Calculated properties

| compound | symmetry | case | functional | remark | result |
|---|---|---|---|---|---|
| amorphous HfO2 surface bearing 6.7 OH groups per nm² | - | reaction O-H* + HfCp2Cl2 → O-Hf(C5H5)2Cl* + HCl (HfCp2Cl2 = dichlorobis(cyclopentadienyl)hafnium) at a full inhibitor layer of bis(dimethylamino)dimethylsilane (bound by SiMe2(NMe2)2 + H* → SiC4H12N* + C2H7N; 1.7 per nm²), less one molecule per cell,, surface cell area 1.19 nm², p = 10 Pa | transition-state theory on rev-vdW-DF2//r²SCAN+rVV10 | not checked against measurements; from a constrained structure, not a true saddle; one patch of a glass that a learned potential made; with estimated vibrations | Arrhenius activation energy of the reaction from the adsorbed state at 250 °C 1.43 eV; log10(k/s⁻¹) from the adsorbed state at 250 °C -0.3; log10 of the reactive uptake coefficient at 250 °C -7.7 |
| gaseous PbH2 | - | name: lead dihydride | binary-encounter-Bethe (BEB) theory on Hartree-Fock orbitals with an ωB97M-V threshold | not checked against measurements; too low, as an outer core shell is left out | ionization rate constant Kiz for Maxwellian electrons at Te = 2 eV 4.9e-16 m³/s; ionization rate constant Kiz for Maxwellian electrons at Te = 3 eV 3.1e-15 m³/s; ionization rate constant Kiz for Maxwellian electrons at Te = 5 eV 1.5e-14 m³/s; ionization rate constant Kiz for Maxwellian electrons at Te = 10 eV 5.9e-14 m³/s |
| B-Ta2O5 | C2/c, #15 | interstitial platinum atom (Pt_i) | G0W0 from r²SCAN + r²SCAN relaxation energies | a lower state may be missing; spin-orbit coupling matters here, and is left out; less sure for a partly filled d or f shell; the host's gap is unsure; not converged with the cell's size; not checked against measurements | E(0/2+) - E_VBM 2.75 eV |
| unpassivated Rh(111) surface | - | reaction B2H6 → H* + B2H5* (dissociative adsorption), lateral cell area of 0.99 nm² | r²SCAN+rVV10 | this method missed its lab check on barriers; no saddle was found; r2SCAN+rVV10's magnetism here may be an artefact | Ea (relative to the path's starting point) 0.00 eV |
| α-Al2O3 | R-3c, #167 | iron-on-aluminum substitution (Fe_Al), net spin moment: 4 μB for charge +1, 5 μB for charge 0, metastable defect configuration for charge +1 | r²SCAN | such values missed their lab check | emission linewidth at 0 K for electron capture by the +1 charge state 0.75 eV |
| a-In–Ga–Zn–O with cation ratio In:Ga:Zn = 5:1:6 | - | In atom (bonded to 6 O at 2.11 to 2.29 Å), defect-free quenched configuration #2 | LAK on r²SCAN geometries | such values missed their lab check, which had only other elements; a learned potential made the glass | QCC C_Q for In-115 -109 MHz |
| the aqueous cleavage of the Si-N bond of Si(NHSiH3)2F-NHSiH3 (a cluster model of silicon nitride) by HF with HCl | - | 3 further explicit waters, etchant at 1 mol/L, its parts already together, associative path | PBE0-D3(BJ)/SMD//B3LYP-D4 | this method missed its lab check; in ωB97M-V/SMD it lies below a neighboring minimum, so is no barrier from that side | G(TS4) − G(separated reactants) for H transfer at 25 °C -25.8 kJ/mol |
| 3C-SiC | F-43m | B on Si's site next to P on Si's site, in its lowest form at each charge | HSE06 | not checked against measurements | relaxation volume in charge state 0 -9.1 Å³; biaxial strain coefficient of the defect formation energy ((001) plane, tensile positive), lowest value over all orientations, charge state 0 173 meV/%; largest (most positive or least negative) strain derivative of the formation energy among defect orientations, (001) biaxial tension, q = 0 179 meV/%; strain derivative of the defect formation energy for uniaxial stress along [110] (tensile strain positive), charge state 0, minimum over defect orientations 89 meV/%; dE_f/dε for uniaxial stress ∥ [110] (ε > 0 in tension, q = 0, max. over orientations) 95 meV/% |
| fcc Ir(111) / one sheet of 2H-TaS2 / fcc Ir(111) junction | - | listed from the bottom up, matched at 13:9:13 surface cells, strained by up to 1%, each crystal's close-packed rows turned from the last one's by 14° then 14°, the two leads twinned, taking the sheet's zigzag rows | PBEsol + spin-orbit coupling + Landauer transport | the same calculation in r2SCAN missed its lab check on sharp joins of pure metals; an idealized interface | area-specific resistance 2.84 fΩ m²; mean probability of electron backscattering at the interface 83.6 %; Landauer G/A 0.2939 ×10¹⁵ S/m² |
| the reaction SiHBr3* → SiHBr2* + Br* on Si-terminated tetragonal MoSi2(112) | - | - | rev-vdW-DF2 | not checked against measurements | ΔEr (each adsorbed species calculated separately) -1.43 eV |
| bare W(110) | - | ordered monolayer of the carboxylic acid C13H26O2 (R-COOH → RCOO* + ½ H2, R = dodecyl) | BEEF-vdW on rev-vdW-DF2 geometries | not checked against measurements; a small difference, which magnifies errors | ΔE_rxn per additional molecule for a coverage change from 4.04 to 4.72 nm⁻² (exothermic if negative) -3.1 eV |
| Mo/Ta(110), single adatom at a close-packed step | - | - | PBEsol | the same calculation in r2SCAN+rVV10 missed its lab check on barriers | Ea for hopping on the upper terrace 0.569 eV; migration barrier along the step bottom, by hopping 0.534 eV; descent saddle-point energy for the hop mechanism, relative to the upper-edge adsorption site 2.111 eV; Ehrlich–Schwoebel barrier for hopping (step-descent saddle energy minus terrace saddle energy) 1.355 eV; downhill exchange barrier at the step, from the upper edge 0.355 eV; Ehrlich–Schwöbel barrier via atomic exchange (saddle-point energy at the step minus that on the terrace) -0.401 eV |